Li-Nd-Sn compound LiNdSn2 (Cmcm, No. 63); r2SCAN; cell volume per atom 24.3 A^3/atom
D022 Pd3Tl; r2SCAN; imaginary part of the interband dielectric function at 3 eV 9.3; imaginary part of the interband dielectric function at 5 eV 5.7
Sb1 Te2 (P-3m1, No. 164); r2SCAN+rVV10; ρ × λ (worst axis) 15.4 ×10⁻¹⁶ Ω m²
La2Ni2GeSi (P-6m2); r2SCAN; La 5d PDOS at EF (states/eV/La atom) 0.69; La 4f PDOS at EF (states/eV/La atom) 0.098; Ni 3d PDOS at EF (states/eV/Ni atom) 0.99; Ge 4s PDOS at EF (states/eV/Ge atom) 0.023; Ge 4p PDOS at EF (states/eV/Ge atom) 1.00; Si 3p PDOS at EF (states/eV/Si atom) 0.91
K2 O7 Te1 U1 (P21/c, No. 14); r2SCAN; 11 component of the elastic stiffness tensor in Voigt notation 91.8 GPa; 12 component of the elastic stiffness tensor in Voigt notation 53.7 GPa; 13 component of the elastic stiffness tensor in Voigt notation 40.3 GPa; 22 component of the elastic stiffness tensor in Voigt notation 97.5 GPa; 23 component of the elastic stiffness tensor in Voigt notation 54.1 GPa; 33 component of the elastic stiffness tensor in Voigt notation 113 GPa
HfPd6Ga (P4/mmm); r2SCAN; imaginary part of the interband dielectric function at 3 eV 18; imaginary part of the interband dielectric function at 5 eV 7.1
Ca2AgSn2 (C2/m); r2SCAN; mean Ca Bader volume 15.7 Å3; mean Ag Bader volume 27.3 Å3; mean Sn Bader volume 38.3 Å3
NpAm4O10 (I4/mmm); r2SCAN; E_f -3.23 eV/atom